First-principles data

[vdW-DF-cx] hexagonal Ti4CuC2Sb (P-6m2): density of states within about 0.2 eV of the Fermi level = 0.728 states/eV per atom